Calculations on Cd2Zn4S2TeSe3 [C2] with PET-OMat-S (machine-learned potential) yield a Voigt–Reuss–Hill shear modulus of 24.16 GPa, a Hill Young's modulus EH of 63.63 GPa, a largest normal-mode wavenumber at the simulation cell's Brillouin-zone center of 274.4 cm^-1, a mixing energy relative to CdZn2STe2 and CdZn2SSe2 in the C222 structure of 7.759 meV per atom, an isotropic Poisson ratio (VRH) of 0.317 and a longitudinal sound speed in the polycrystalline material of 4.019 km/s.

With DFT-PBEsol, we obtain for Rb2CdZn2S4 [C2/m, monoclinic] a Voigt–Reuss–Hill shear modulus of 15.77 GPa, a Hill Young's modulus EH of 41.09 GPa, an isotropic Poisson ratio (VRH) of 0.303, a longitudinal sound speed in the polycrystalline material of 3.629 km/s and a transverse acoustic velocity vT in polycrystalline form of 1.931 km/s.

Calculations on Ti2NbB4 [Immm, orthorhombic] with MACE-MPA-0 (machine-learned potential) yield a Voigt–Reuss–Hill shear modulus of 205.9 GPa, a Hill Young's modulus EH of 487.9 GPa, an isotropic Poisson ratio (VRH) of 0.185, a longitudinal sound speed in the polycrystalline material of 9.855 km/s, a transverse acoustic velocity vT in polycrystalline form of 6.127 km/s and a θD^el of 932.3 K.

With PET-OMat-S (machine-learned potential), we obtain for TiTa5NiPt [Pmm2, orthorhombic] a Voigt–Reuss–Hill shear modulus of 77.60 GPa, a Hill Young's modulus EH of 205.1 GPa, a largest normal-mode wavenumber at the simulation cell's Brillouin-zone center of 307.6 cm^-1, a mixing energy relative to TiTa5Pt2 and TiTa5Ni2 in the P-4m2 structure of 9.450 meV per atom, an isotropic Poisson ratio (VRH) of 0.321 and a longitudinal sound speed in the polycrystalline material of 4.437 km/s.

Calculations on WSiGe [Amm2, orthorhombic] with PET-OMAD-S (machine-learned potential) yield a Voigt–Reuss–Hill shear modulus of 96.17 GPa, a Hill Young's modulus EH of 247.6 GPa, a largest normal-mode wavenumber at the simulation cell's Brillouin-zone center of 342.8 cm^-1, an isotropic Poisson ratio (VRH) of 0.287, a longitudinal sound speed in the polycrystalline material of 5.417 km/s and a transverse acoustic velocity vT in polycrystalline form of 2.960 km/s.

Calculations on Ca7ZnRu2O12 [R32, rhombohedral] with SevenNet-l3i5 (machine-learned potential) yield a Voigt–Reuss–Hill shear modulus of 39.41 GPa, a Hill Young's modulus EH of 105.2 GPa, a largest normal-mode wavenumber at the simulation cell's Brillouin-zone center of 619.8 cm^-1, a mixing energy relative to Ca4RuO6 and Zn4RuO6 in the R-3c structure of -20.11 meV per atom, an isotropic Poisson ratio (VRH) of 0.335 and a longitudinal sound speed in the polycrystalline material of 6.027 km/s.

With MACE-MPA-0 (machine-learned potential), we obtain for RuIr3S8 [R-3, rhombohedral] a Voigt–Reuss–Hill shear modulus of 126.7 GPa, a Hill Young's modulus EH of 311.5 GPa, a largest normal-mode wavenumber at the simulation cell's Brillouin-zone center of 370.6 cm^-1, a mixing energy relative to IrS2 and RuS2 in the Pa-3 structure of -7.159 meV per atom, an isotropic Poisson ratio (VRH) of 0.230 and a longitudinal sound speed in the polycrystalline material of 6.565 km/s.

Calculations on HfZr2AlC [Cmc21] with PET-OMat-S (machine-learned potential) yield a Voigt–Reuss–Hill shear modulus of 79.34 GPa, a Hill Young's modulus EH of 197.4 GPa, a largest normal-mode wavenumber at the simulation cell's Brillouin-zone center of 555.4 cm^-1, a mixing energy relative to Zr3AlC and Hf3AlC in the Cmcm structure of 0.220 meV per atom, an isotropic Poisson ratio (VRH) of 0.244 and a longitudinal sound speed in the polycrystalline material of 5.610 km/s.

Calculations on MgS [Cmc21, orthorhombic] with DFT-HSE06 yield a Voigt–Reuss–Hill shear modulus of 20.99 GPa, a Hill Young's modulus EH of 56.37 GPa, an isotropic Poisson ratio (VRH) of 0.343, a longitudinal sound speed in the polycrystalline material of 6.515 km/s, a transverse acoustic velocity vT in polycrystalline form of 3.186 km/s and a θD^el of 376.7 K.

Calculations on Fe2Se2S [C2] with SevenNet-0 (machine-learned potential) (remark: doubtful: it relaxed to a cell whose proportions differ from the given one's by over 8%) yield a Voigt–Reuss–Hill shear modulus of 29.18 GPa, a Hill Young's modulus EH of 77.32 GPa, a largest normal-mode wavenumber at the simulation cell's Brillouin-zone center of 304.3 cm^-1, a mixing energy relative to Fe2Se3 and Fe2S3 in the R-3c structure of 10.15 meV per atom, an isotropic Poisson ratio (VRH) of 0.325 and a longitudinal sound speed in the polycrystalline material of 4.209 km/s.

Calculations on CoNi4Si10 [I4/m] with SevenNet-l3i5 (machine-learned potential) yield a Voigt–Reuss–Hill shear modulus of 23.93 GPa, a Hill Young's modulus EH of 68.48 GPa, an elastic stiffness constant C11 of 190.9 GPa, an elastic stiffness constant C12 of 149.3 GPa, an elastic stiffness constant C13 of 154.9 GPa and an elastic stiffness constant C33 of 184.9 GPa.

Calculations on CdHgMg2SSe3 [Cm, monoclinic] with PET-OMAD-S (machine-learned potential) yield a Voigt–Reuss–Hill shear modulus of 13.32 GPa, a Hill Young's modulus EH of 36.72 GPa, a largest normal-mode wavenumber at the simulation cell's Brillouin-zone center of 339.4 cm^-1, a mixing energy relative to Cd2Mg2SSe3 and Hg2Mg2SSe3 in the P3m1 structure of 1.606 meV per atom, an isotropic Poisson ratio (VRH) of 0.378 and a longitudinal sound speed in the polycrystalline material of 3.701 km/s.

Calculations on Sc4CSe3 [I4/mmm, tetragonal] with PET-OMat-S (machine-learned potential) yield a Voigt–Reuss–Hill shear modulus of 50.47 GPa, a Hill Young's modulus EH of 126.0 GPa, an elastic stiffness constant C11 of 202.7 GPa, an elastic stiffness constant C12 of 31.98 GPa, an elastic stiffness constant C13 of 37.39 GPa and an elastic stiffness constant C33 of 139.1 GPa.

With MACE-MPA-0 (machine-learned potential), we obtain for Ag5Cu2Au [Pmm2, orthorhombic] a Voigt–Reuss–Hill shear modulus of 28.28 GPa, a Hill Young's modulus EH of 77.12 GPa, a largest normal-mode wavenumber at the simulation cell's Brillouin-zone center of 179.1 cm^-1, a mixing energy relative to Ag5Cu3 and Ag5Au3 in the Pmm2 structure of -12.19 meV per atom, an isotropic Poisson ratio (VRH) of 0.364 and a longitudinal sound speed in the polycrystalline material of 3.488 km/s.

With SevenNet-l3i5 (machine-learned potential), we obtain for Co3Pd2Ni3 [P3m1, trigonal] a Voigt–Reuss–Hill shear modulus of 72.22 GPa, a Hill Young's modulus EH of 197.6 GPa, an elastic stiffness constant C11 of 349.0 GPa, an elastic stiffness constant C12 of 210.4 GPa, an elastic stiffness constant C13 of 177.5 GPa and an elastic stiffness constant C33 of 418.1 GPa.

With DFT-PBEsol, we obtain for CdHg4S2Se3 [I-4m2, tetragonal] a Voigt–Reuss–Hill shear modulus of 15.03 GPa, a Hill Young's modulus EH of 41.32 GPa, an elastic stiffness constant C11 of 81.19 GPa, an elastic stiffness constant C12 of 35.18 GPa, an elastic stiffness constant C13 of 49.48 GPa and an elastic stiffness constant C33 of 64.63 GPa.

With SevenNet-0 (machine-learned potential), we obtain for Ba3Mg2Cd2Au4 [Imm2, orthorhombic] a Voigt–Reuss–Hill shear modulus of 11.75 GPa, a Hill Young's modulus EH of 31.87 GPa, a largest normal-mode wavenumber at the simulation cell's Brillouin-zone center of 183.6 cm^-1, a mixing energy relative to Ba3Mg4Au4 and Ba3Cd4Au4 in the Immm structure of -9.181 meV per atom, an isotropic Poisson ratio (VRH) of 0.356 and a longitudinal sound speed in the polycrystalline material of 2.585 km/s.

Calculations on RbBeI3 [C2/m, monoclinic] with PET-OMAD-S (machine-learned potential) yield a Voigt–Reuss–Hill shear modulus of 4.53 GPa, a Hill Young's modulus EH of 11.61 GPa, an isotropic Poisson ratio (VRH) of 0.282, a longitudinal sound speed in the polycrystalline material of 1.883 km/s, a transverse acoustic velocity vT in polycrystalline form of 1.037 km/s and a θD^el of 102.8 K.

Calculations on BaEu3H4Cl4 [I4mm] with DFT-PBEsol yield a Voigt–Reuss–Hill shear modulus of 25.20 GPa, a Hill Young's modulus EH of 63.42 GPa, a largest normal-mode wavenumber at the simulation cell's Brillouin-zone center of 953.0 cm^-1, a largest local magnetic moment (spin contribution) of 6.739 μ_B, a mixing energy relative to EuHCl and BaHCl in the P4/nmm structure of 22.45 meV per atom and an isotropic Poisson ratio (VRH) of 0.259.

Calculations on Pd2Ni2AgIn5 [P3m1, trigonal] with MACE-MPA-0 (machine-learned potential) yield a Voigt–Reuss–Hill shear modulus of 33.57 GPa, a Hill Young's modulus EH of 88.91 GPa, an elastic stiffness constant C11 of 124.2 GPa, an elastic stiffness constant C12 of 69.83 GPa, an elastic stiffness constant C13 of 51.74 GPa and an elastic stiffness constant C33 of 164.8 GPa.

With MACE-MPA-0 (machine-learned potential), we obtain for La2O3 [R-3c, rhombohedral] a Voigt–Reuss–Hill shear modulus of 37.63 GPa, a Hill Young's modulus EH of 100.2 GPa, an elastic stiffness constant C11 of 186.6 GPa, an elastic stiffness constant C12 of 102.2 GPa, an elastic stiffness constant C13 of 65.40 GPa and an elastic stiffness constant C33 of 107.6 GPa.

Calculations on InAu3Sn [Pmmn, orthorhombic] with PET-OMat-S (machine-learned potential) yield a Voigt–Reuss–Hill shear modulus of 11.93 GPa, a Hill Young's modulus EH of 33.84 GPa, an isotropic Poisson ratio (VRH) of 0.418, a longitudinal sound speed in the polycrystalline material of 2.605 km/s, a transverse acoustic velocity vT in polycrystalline form of 0.979 km/s and a θD^el of 118.0 K.

Calculations on W2AlGe3 [Amm2, orthorhombic] with PET-OMAD-S (machine-learned potential) yield a Voigt–Reuss–Hill shear modulus of 125.2 GPa, a Hill Young's modulus EH of 304.5 GPa, a largest normal-mode wavenumber at the simulation cell's Brillouin-zone center of 344.5 cm^-1, a mixing energy relative to WGe2 and WAl2 in the I4/mmm structure of -48.74 meV per atom, an isotropic Poisson ratio (VRH) of 0.216 and a longitudinal sound speed in the polycrystalline material of 5.506 km/s.

Calculations on InGeTe3 [P-31m, trigonal] with r2SCAN+D3(BJ) yield a Voigt–Reuss–Hill shear modulus of 15.08 GPa, a Hill Young's modulus EH of 37.88 GPa, an elastic stiffness constant C11 of 77.73 GPa, an elastic stiffness constant C12 of 24.92 GPa, an elastic stiffness constant C13 of 9.30 GPa and an elastic stiffness constant C33 of 27.09 GPa.

Calculations on Fr2MgS2 [Ibam] with PET-MAD-S 1.6 (machine-learned potential) yield a Voigt–Reuss–Hill shear modulus of 7.01 GPa, a Hill Young's modulus EH of 19.11 GPa, an isotropic Poisson ratio (VRH) of 0.364, a longitudinal sound speed in the polycrystalline material of 2.528 km/s, a transverse acoustic velocity vT in polycrystalline form of 1.169 km/s and a θD^el of 120.3 K.

Calculations on Sr4Ag [I4/m, tetragonal] with PET-OMat-S (machine-learned potential) yield a Voigt–Reuss–Hill shear modulus of 6.31 GPa, a Hill Young's modulus EH of 16.59 GPa, an elastic stiffness constant C11 of 21.73 GPa, an elastic stiffness constant C12 of 13.72 GPa, an elastic stiffness constant C13 of 7.57 GPa and an elastic stiffness constant C33 of 33.44 GPa.

Calculations on GaSeF [Pnnm] with SevenNet-l3i5+D3(BJ) (machine-learned potential) yield a Voigt–Reuss–Hill shear modulus of 16.93 GPa, a Hill Young's modulus EH of 42.36 GPa and an isotropic Poisson ratio (VRH) of 0.251.

With SevenNet-l3i5 (machine-learned potential), we obtain for Pb7S5Se2 [P-1, triclinic] a Voigt–Reuss–Hill shear modulus of 23.60 GPa, a Hill Young's modulus EH of 61.21 GPa, an isotropic Poisson ratio (VRH) of 0.297, a longitudinal sound speed in the polycrystalline material of 3.299 km/s, a transverse acoustic velocity vT in polycrystalline form of 1.773 km/s and a θD^el of 194.2 K.

Calculations on RuCo2Cu4Au2 [Immm, orthorhombic] with PET-OMat-S (machine-learned potential) yield a Voigt–Reuss–Hill shear modulus of 51.32 GPa, a Hill Young's modulus EH of 138.6 GPa, a largest normal-mode wavenumber at the simulation cell's Brillouin-zone center of 217.0 cm^-1, an isotropic Poisson ratio (VRH) of 0.351, a longitudinal sound speed in the polycrystalline material of 4.319 km/s and a transverse acoustic velocity vT in polycrystalline form of 2.072 km/s.

Calculations on Ni2Pd2Cu [Cmcm] with DFT-r2SCAN (remark: doubtful: the result may have an error that comes from the set-up or the analysis) yield a Voigt–Reuss–Hill shear modulus of 43.96 GPa and a Hill Young's modulus EH of 122.3 GPa.

With PET-OMAD-S (machine-learned potential), we obtain for Cd2HgSeTe2 [Cm, monoclinic] a Voigt–Reuss–Hill shear modulus of 12.95 GPa, a Hill Young's modulus EH of 35.31 GPa, an isotropic Poisson ratio (VRH) of 0.364, a longitudinal sound speed in the polycrystalline material of 3.045 km/s, a transverse acoustic velocity vT in polycrystalline form of 1.409 km/s and a θD^el of 148.5 K.

With SevenNet-l3i5 (machine-learned potential), we obtain for HfZr3Ni4Ga2Sb2 [C2, monoclinic] a Voigt–Reuss–Hill shear modulus of 36.08 GPa, a Hill Young's modulus EH of 98.85 GPa, a largest normal-mode wavenumber at the simulation cell's Brillouin-zone center of 224.2 cm^-1, a mixing energy relative to Zr2Ni2GaSb and Hf2Ni2GaSb in the I-42d structure of 0.548 meV per atom, an isotropic Poisson ratio (VRH) of 0.370 and a longitudinal sound speed in the polycrystalline material of 4.687 km/s.